formula & space group & case & method & remark & result \\
\hline
the aqueous cleavage of the Ga-O bond of Ga(OH)2(H2O)-OGa(OH)2(H2O) (a cluster model of Ga2O3) by OH⁻ & - & 3 further explicit waters, etchant at 1 mol/L, hydrolysis & LC-ωPBE-D3(BJ)/SMD//B3LYP-D4 & this method missed its lab check; the metal has fewer neighbors than in many solids, so may react far more easily than its film; the metal may hold too few waters; ωB97M-V's barriers on metals are below measured ones; forms with a further bridge, which can be much lower, were left out & Gibbs energy barrier at 25 °C (largest rise from the reactants or any minimum reached first) 29.6 kJ/mol; log10 of the Eyring rate per bond in s⁻¹ (25 °C, 1 mol/L of etchant) 7.6 \\
the gas-phase dissociation Mo(NtBu)Cl⁺ → MoCl⁺ + NtBu & - & - & ωB97M-V//ωB97X-D3(BJ) & not checked against measurements & dissociation energy at 0 K 5.15 eV \\
single interstitial Na atom in a-Ta$_{36}$Si$_{14}$N$_{50}$ & - & initially placed in the largest voids and relaxed, averaged over sites & RPBE on r²SCAN geometries & not checked against measurements; a learned potential made the glass; the glass settled further at some sites & solution energy (against bulk Na) 0.14 eV \\
an extra Mg atom in amorphous Al2O3 & - & charge +2, Fermi level at mid-gap, mean over cells' lowest sites & DD-PBE0 on r²SCAN geometries & not checked against measurements; a learned potential made the glass & solution energy (against a free Mg atom) -4.54 eV \\
bulk solid phase of ZrF$_{4}$ & C2/c & etch reaction ZrF4(s) + 2 CH3OH(g) → ZrF2(OCH3)2(g) + 2 HF(g) & ωB97M-V//r²SCAN+rVV10 & only r2SCAN+rVV10 has a lab check's verdict & overall reaction energy per atom removed 3.41 eV \\
Pca21-phase HfO$_{2}$ with Zr on 75% of cation sites, the Zr dopants taking adjacent cation planes normal to the polar phase's c axis in succession & - & homogeneous switching via polar/spacer layer exchange, stress-free Zr$_{24}$Hf$_{8}$O$_{64}$ cell & r²SCAN+rVV10 & not checked against measurements & energy of the reversed state relative to the start, with the dopants left in place 0.0 meV per formula unit; spontaneous polarization (half the charge switched along c) 53.7 μC/cm² \\
perovskite SrHfO$_{3}$ with 4 Sr replaced by Ca in a supercell of 8 formula units & - & single SQS, zero stress, space group Pm, pseudocubic axes a ≤ b ≤ c & r²SCAN+rVV10 & not checked against measurements; the perovskite cell's tilts and polarity may come from its cation order; includes local shifts around the defects & mean polar displacement of Hf along a 0.000 Å; mean polar displacement of Hf along b 0.007 Å; mean polar displacement of Hf along c 0.007 Å; ionic polarization from formal charges 2.0 μC/cm² \\
cubic Sc2O3 & Ia-3 & interstitial Cl & r²SCAN with HSE06 band edges & a lower state may be missing; an unsure finite-size correction; the host's gap may be too narrow & transition level above valence band (+3/+1) 0.79 eV; transition level below conduction band (+3/+1) 4.90 eV \\
4H-carborundum & - & Ge$_{C}$ center, 4H, hex. C lattice site, uncharged & r2SCAN & - & distance from Ge to Si (the 3 nearest Si) 2.16 Å; stretching force constant between Ge and Si (the 3 nearest Si) 17.7 eV/Å²; distance from Ge to Si (the 4th nearest Si) 2.18 Å; stretching force constant between Ge and Si (the 4th nearest Si) 16.4 eV/Å² \\
rutile GeO2 & P42/mnm & As on Ge's site & DD-RSH-CAM & - & distance from the As atom to its nearest neighbour, O (charge +1) 1.82 Å; displacement of the As atom from the lattice site (charge +1) 0.00 Å; distance from the As atom to its nearest neighbour, O (charge -1) 2.05 Å; displacement of the As atom from the lattice site (charge -1) 0.00 Å \\
fluorinated hexagonal La2O3(0001), with 15.0 F per nm² & - & band of the skeletal bend at La bonded to five F and three O (mixed with the antisymmetric La-F stretch of F bonded to three La; skeletal bend at La bonded to six F and two O; the lower in wavenumber of 2 such; one mode per cell), computational cell 1.2 nm² in area & PBEsol & such values missed their lab check in r2SCAN+rVV10; one of several forms of this termination & harmonic wavenumber 433 cm-1 \\
molybdenum & No. 229 & isolated 0.18 nm thick (111) slab, d = 2 ML, current parallel to [1$\bar{2}$1], T = 300 K & RPBE on rescaled r²SCAN geometries & not checked against measurements & ballistic conductance per width (Fermi level shifted by -0.2 eV) 0.000 G₀/nm; ballistic conductance per width (Fermi level shifted by -0.1 eV) 0.000 G₀/nm; ballistic conductance per width (Fermi level shifted by +0.1 eV) 0.000 G₀/nm; ballistic conductance per width (Fermi level shifted by +0.2 eV) 0.000 G₀/nm \\